First-principles data

1. hexagonal MoSe2(0001)/pyrite-type PtAs2(110): r²SCAN+rVV10 with HSE06 band edges conduction offset (film less substrate) 0.591 eV
2. orthorhombic Ag5SbS4(010)/cubic C(111): r²SCAN+rVV10 with HSE06 band edges conduction offset (film less substrate) -2.47 eV
3. antifluorite Mg2Si(111)/cubic C(111): r²SCAN+rVV10 with HSE06 band edges conduction offset (film less substrate) -3.91 eV
4. trirutile MgTa2O6(100)/SiO2(101) [I-42d]: r²SCAN+rVV10 with HSE06 band edges conduction offset (film less substrate) -2.43 eV
5. cubic TlBr(110)/trigonal SiO2(10-10): r²SCAN+rVV10 with HSE06 band edges conduction offset (film less substrate) -3.55 eV